Computed values

(100)-oriented Cu₈P surface in I4/mmm, #139, d_slab = 15.1 Å by PET-MAD-S 1.6 (machine-learned potential) => surface energy 1.62 J/m²
Ag₂CdSeSiTe₃ in P1, #1 by HSE06 => volume 30.2 Å³ per atom
(112̄0)-oriented Ag₃Al₃Cu₂ surface in R3m, #160, d_slab = 7.1 Å by EAM (force field) => surface energy 1.18 J/m²
Cr₃Mn₂O₁₆VW₂ in Imm2, #44 by SevenNet-l3i5 (machine-learned potential) (remark: not the ground state) => volume 10.9 Å³ per atom